Computed values

Calculations on Mg4Cd3Hg3S2Se8 in Pm with PET-MAD-S 1.6 (machine-learned potential) yield an ω_max(Γ) of the simulation cell of 326.0 1/cm and an E_mix (ref. Mg₂Cd₃SSe₄ and Mg₂Hg₃SSe₄, both R3m) of 0.722 meV atom⁻¹. With SevenNet-0 (machine-learned potential), we obtain for cubic Ce2 O1 S3 in No. 224 an ω_max(Γ) of the simulation cell of 316.7 1/cm. With DFT (PBEsol), we obtain for Ba2CaZn11 in Immm an ω_max(Γ) of the simulation cell of 209.8 1/cm, a polycrystalline Poisson's ratio ν (Hill average) of 0.296, a polycrystalline longitudinal sound velocity of 3.486 km/s, a transverse acoustic velocity vT in polycrystalline form of 1.875 km/s and a Debye temperature ΘD from the average sound velocity of 226.0 K. Calculations on monoclinic S1 Se3 Si4 in No. 5 with rVV10 yield an ω_max(Γ) of the simulation cell of 505.3 1/cm and an E_mix (ref. SiS and SiSe, both C2/m) of 1.623 meV atom⁻¹. With MACE-MPA-0 (machine-learned potential), we obtain for orthorhombic Cd1 S3 Se2 Zn4 in No. 71 an ω_max(Γ) of the simulation cell of 272.4 1/cm. Calculations on rhombohedral Ag2 Al9 Cu1 Ti3 in No. 146 with EAM (force field) yield an ω_max(Γ) of the simulation cell of 289.7 1/cm and an E_mix (ref. TiCuAl₃ and TiAgAl₃, both P3m1) of 9.653 meV atom⁻¹. Calculations on monoclinic S3 Se1 Te2 Y4 in No. 5 with PET-OMAD-S (machine-learned potential) yield an ω_max(Γ) of the simulation cell of 313.5 1/cm and an E_mix (ref. Y₂Se₂Te and Y₂S₂Te, both Immm) of 3.836 meV atom⁻¹. With PET-OMAD-S (machine-learned potential), we obtain for La8Pt5AuPb2 in Fmm2 an ω_max(Γ) of the simulation cell of 142.7 1/cm and an E_mix (ref. La₄Au₃Pb and La₄Pt₃Pb, both Pmm2) of 4.249 meV atom⁻¹. With PET-MAD-S 1.6 (machine-learned potential), we obtain for monoclinic Fr4 Mg2 S3 Se1 in No. 8 (remark: doubtful: it relaxed to a cell whose proportions differ from the given one's by over 8%) an ω_max(Γ) of the simulation cell of 366.1 1/cm and an E_mix (ref. Fr₂MgS₂ and Fr₂MgSe₂, both Ibam) of -4.521 meV atom⁻¹. Calculations on monoclinic Al2 Cu3 Mo1 in No. 5 with PET-OMat-S (machine-learned potential) yield an ω_max(Γ) of the simulation cell of 374.9 1/cm. With MACE-MPA-0 (machine-learned potential), we obtain for trigonal Nb4 O15 Pb2 Sr3 in No. 156 an ω_max(Γ) of the simulation cell of 817.3 1/cm. With SevenNet-0 (machine-learned potential), we obtain for monoclinic As1 Ga5 N1 Sb3 in No. 8 an ω_max(Γ) of the simulation cell of 340.2 1/cm.